With HSE06 on r2SCAN geometries, we obtain for a Zn atom (bonded to 5 O; 3.78 Å from the defect) at an O vacancy holding two H (charge 0; as two H on metals; the missing O was bonded to 2 In and 1 Ga; nearest metals In at 2.0 Å, Ga at 2.0 Å, In at 2.9 Å, Ga at 3.6 Å and Ga at 3.9 Å) in amorphous InGaZnO4 (remark: such values missed their lab check; a learned potential made the glass; includes a lasting rearrangement of the glass) a nuclear quadrupole coupling constant C_Q of ⁶⁷Zn of 18.7 MHz.